First-principles data

| crystal | system | method | remark | charged-state formation energy (q = -1) [eV] |
|---|---|---|---|---|
| O interstitial in amorphous In-Ga-Zn-O (In:Ga:Zn = 3:2:1) | at a site where it rests at charge 0 as a peroxide ion, with O bonded to Ga at 1.94 Å, Ga at 2.00 Å, and O bonded to Zn at 1.97 Å, Zn at 2.35 Å, Fermi level at the conduction band minimum, against ½O2 | HSE06 | a learned potential made the glass; not checked against measurements, and a related check on crystals missed; a single hole may be bound too weakly; one site in one model | 0.50 |